DFT results

We ran DFT-LDA on BeZnSiGeAs₄ [C2, No. 5] (remark: doubtful: it includes the strain energy of another functional's geometry) and found that its formation energy from the elements is -0.16 eV per atom.
We ran r²SCAN on Cr2MoVN4 [P-6m2] and found that its formation energy from the elements is -0.70 eV per atom.
When YSc4Pd5 [P4/mmm] is calculated with HSE (remark: doubtful: it includes the strain energy of another functional's geometry), the formation energy from the elements is -1.04 eV per atom.
We ran optB88-vdW on Pb4SnSe2Te3 [Imm2] (remark: doubtful: it includes the strain energy of another functional's geometry) and found that its formation energy from the elements is -0.47 eV per atom.
When SrEu₂Ag₆Si₆ [Fmmm, No. 69] is calculated with GGA-PBEsol, the formation energy from the elements is -0.42 eV per atom.
We ran r²SCAN on BaSc₂As₂ [I4/mmm, No. 139] and found that its formation energy from the elements is -1.26 eV per atom.
When LaSm₃N₄ [Pm3̄m, No. 221] is calculated with r²SCAN, the formation energy from the elements is -1.50 eV per atom.
We ran GGA-PBEsol on Hf₂Pt₂AlSb [I4̄2d, No. 122] and found that its formation energy from the elements is -1.01 eV per atom.
When 2H-AlP is calculated with PET-OMAD-S+D3(BJ) (machine-learned potential), the formation energy from the elements is -0.51 eV per atom. Experiment gives AlP (cubic, F-43m) a formation enthalpy of -0.8519 eV/atom (298 K).
When Al4SbTe3 [I4/mmm] is calculated with GGA-PBEsol, the formation energy from the elements is -0.19 eV per atom.
When Sr₄IrAu [P4/mmm, No. 123] is calculated with GGA-PBEsol, the formation energy from the elements is -0.31 eV per atom.
We ran r²SCAN on BaSrBi4S12 [C2/m] and found that its formation energy from the elements is -0.42 eV per atom.
We ran r²SCAN on PtNi2Ag3O6 [C2/m] and found that its formation energy from the elements is -0.73 eV per atom.
We ran HSE on La₂Cu₃Pd₃Ni₄ [Cmmm, No. 65] (remark: doubtful: it includes the strain energy of another functional's geometry) and found that its formation energy from the elements is -0.38 eV per atom.
When YRhZn₄ [F4̄3m, No. 216] is calculated with r²SCAN, the formation energy from the elements is -0.53 eV per atom.
We ran SG4 on Ca2Sc2Sb2P [I4/mmm] (remark: doubtful: it includes the strain energy of another functional's geometry) and found that its formation energy from the elements is -1.05 eV per atom.